Crystal, Symmetry, Case, Theory, Maximum first-shell Co–neighbour separation r_max [Å], Mean transverse strain ε_trans [%]
CuNiCo, Cm, uniaxial strain ε = -3% along [010], DFT-PBEsol, 2.526, 0.963
Cu₂CoTi, Pmmm, uniaxial strain ε = +0.75% along [100], DFT-PBE, 2.635, -0.234